First-principles data

| Compound | System | Theory | Remark | ¹⁷O QCC (C_Q) [MHz] | Electric field gradient asymmetry parameter |
|---|---|---|---|---|---|
| InGaZnO4 with an amorphous structure | O atom (bonded to 2 In, 1 Ga and 1 Zn; 3.11 Å from the defect) at an O vacancy holding one H (charge +1; as H on metal; the missing O was bonded to 1 In, 1 Ga and 1 Zn; nearest metals Zn at 1.9 Å, Ga at 2.0 Å, In at 2.2 Å, Ga at 2.6 Å and Ga at 2.9 Å) | DFT-r2SCAN | such values missed their lab check; a learned potential made the glass | -1.65 | 0.30 |